crystal, space group, system, theory, remark, result
Ag2O3 (silver(III) oxide), "Fdd2, #43", "(111) facet, outermost layer O, subsurface Ag, from the bulk band edges", HSE06 hybrid DFT, -, electron affinity 5.78 eV
Zn2Si2AsP3, "C2, #5", "carbon on the phosphorus site (C(P)), Wyckoff 2b, (x, y, z) = (0, 0.74, 0.5)", r2SCAN with HSE06 band edges, -, transition level above valence band (0/-1) 0.04 eV; transition level below conduction band (0/-1) 1.86 eV
Y2MnZnC, "P4/mmm, #123", "(001) facet, outermost layer half a layer of MnZn, subsurface Y2C", r2SCAN meta-GGA, -, outer atoms move out from slab middle (Mn) 0.00 Å; outer atoms move out from slab middle (Zn) 0.02 Å
Ti2ZnN MAX phase, -, "migration of the zinc vacancy, path: the easiest", r2SCAN on a learned potential's paths, -, migration barrier 0.40 eV
YTe2, P4/nmm, "(100) surface, ending in half a plane of YTe2 over YTe2", r2SCAN+rVV10, -, tensile surface stress averaged over directions 0.8 N/m
Ba3GeO5, "I4/mcm, #140", "(100) facet, outermost layer Ba, subsurface 2 O", r2SCAN meta-GGA, -, outer atoms move out from slab middle (Ba) -0.18 Å
Be2GeSiAs4, "I-4, #82", "neutral vacant silicon site (Va(Si)), at the Si-rich extreme", r2SCAN meta-GGA, ends as As on Si's site beside a vacancy of As, formation energy 2.54 eV
Ca2CoWO6, P21/c, "(010) surface, ending in O over O", r2SCAN+U, -, surface energy 1.11 J/m2
BaBiBS4, "C2/m, #12", "barium on the bismuth site (Ba(Bi)), at the chemical potential limit most favorable to the defect", r2SCAN with HSE06 band edges, -, formation energy with Fermi level in mid gap 0.22 eV
Ruddlesden-Popper K3Cu2F7, -, "(001) facet, outermost layer F, subsurface K", r2SCAN meta-GGA, -, moment within spheres of topmost atoms (Cu) 0.75 μB
anti-Ruddlesden-Popper Ca4Sb2O, I4/mmm, "(001) surface, ending in Ca over Sb, from the bulk band edges", HSE06 hybrid DFT, -, electron affinity 2.56 eV
L10 FePd, P4/mmm, dilute Ta solute, r2SCAN meta-GGA, it replaces Fe; with a chemical potential of -0.02 eV for the replaced atom, heat of solution from its element -0.48 eV
Sr2TeF2, I4/mmm, interstitial F, r2SCAN with HSE06 band edges, -, unpaired electrons (charge +1) 0.00; unpaired electrons (charge 0) 1; unpaired electrons (charge -1) 0.00
MgZn3O4, "Cm, #8", "magnesium self-interstitial (Mg(i)), at the chemical potential limit most favorable to the defect", r2SCAN with HSE06 band edges, further charges may be stable, formation energy with Fermi level in mid gap 1.22 eV
SrZn2P2, P-3m1, "(10-11) surface, ending in Zn over P, from the bulk band edges", HSE06 hybrid DFT, -, electron affinity 2.43 eV
BiTiTaO6, "P-31c, #163", "(10-10) facet, outermost layer Ti (out of TiTa), subsurface half a layer of O, half a layer of O, Ta (out of TiTa) and Bi2O4", r2SCAN meta-GGA, -, outer atoms move out from slab middle (Ti) -0.30 Å
titanite-type CaGe2O5, "C2/c, #15", lithium on the calcium site (Li(Ca)), r2SCAN with HSE06 band edges, further charges may be stable, emission width at 300 K (electron capture at charge 0) 0.70 eV
YTi2Al4, "I4/mmm, #139", "(100) facet, outermost layer 2 Al, subsurface YTi2", r2SCAN meta-GGA, -, work function 4.43 eV
BaAl4O7, "Pmn21, #31", "vacant barium site (Va(Ba)), at the chemical potential limit most favorable to the defect", r2SCAN with HSE06 band edges, -, formation energy with Fermi level at valence band top (charge +2) 4.27 eV; formation energy with Fermi level at valence band top (charge -1) 6.09 eV; formation energy with Fermi level at valence band top (charge -2) 8.34 eV
HgZnS2, "P-4m2, #115", lithium on the zinc site (Li(Zn)), HSE06 hybrid DFT, -, transition level above valence band (+1/-1) 0.18 eV; transition level below conduction band (+1/-1) 1.36 eV
wolframite-type manganese molybdate, -, "(010) facet, outermost layer 2 O, subsurface Mn", r2SCAN+U, -, tensile surface stress averaged over directions 0.8 N/m
Ba3Sc2O5S, "P4/mmm, #123", "(112) facet, outermost layer Sc, subsurface Ba, from the bulk band edges", r2SCAN meta-GGA, -, electron affinity -0.28 eV
Ta3B2, "P4/mbm, #127", -, r2SCAN meta-GGA, -, volume 12.6 Å³/atom
Bi2ZnO4, "C2/m, #12", -, r2SCAN+rVV10, -, layer thickness between outermost nuclei 3.56 Å; layer spacing in the crystal 6.03 Å; shortest contact between layers 2.89 Å